amorphous InGaZnO4 of low density (5.24 g/cm³), Zn atom (bonded to 4 O and 1 H; to 4 O without the defect; 1.84 Å from the defect) at an O vacancy holding one H (charge -1; as H on metal; the missing O was bonded to 1 In, 1 Ga and 1 Zn; nearest metals In at 1.5 Å, Ga at 1.7 Å, Zn at 1.9 Å, Zn at 3.4 Å and Zn at 3.4 Å) / r²SCAN (remark: such values missed their lab check; a learned potential made the glass; metals trap two of the electrons, and in HSE06 such forms are almost never as stable as charge +1; the sign means little, as η is near 1) / ⁶⁷Zn NQCC (C_Q) -25.4 MHz / quadrupolar asymmetry 0.90